* rhombohedral Bi2Se3, -1.5% [1-100] uniaxial strain: PBEsol+D3(BJ) calculated band gap 0.4 eV [lab value: unstrained Bi2Se3 (tetradymite, R-3m): band gap 0.27 eV (298 K)]
* triclinic C10H8Br2F2Sb2Pt [P-1, triclinic]: HSE03+SOC calculated smallest direct gap 0.602 eV